## a (111) superlattice of perovskite SrTiO3 and CaHfO3, 3 and 1 cation planes in turn, stress-free
HSE06 on r²SCAN+rVV10 geometries results
remark: not checked against measurements
energy relative to 0.75 perovskite SrTiO3 + 0.25 perovskite CaHfO3: 93.7 meV per formula unit